Computed values

1. BaPd3P2 (C2/m): r²SCAN electronic DOS at the Fermi energy 0.51 per eV per atom
2. Zr5MgSc2 (Amm2): r²SCAN electronic DOS at the Fermi energy 1.22 per eV per atom
3. eta-Fe3Mo3N (Fd-3m): r²SCAN electronic DOS at the Fermi energy 0.78 per eV per atom
4. Ta3Te4Se2 (P3m1): r2SCAN+rVV10 electronic DOS at the Fermi energy 0.41 per eV per atom